DFT results

Formula  System  Method  Hirshfeld charge on the Te atom [e]  Hirshfeld charge on the O atom [e]  Hirshfeld charge on each Br atom [e]  Hirshfeld spin population on the Te atom  Hirshfeld spin population on the O atom  Hirshfeld spin population on each Br atom
gaseous TeOBr2⁻  doublet, anion of: dibromooxotellurium  ωB97X-D3(BJ)  0.34  -0.42  -0.46  0.58  0.35  0.03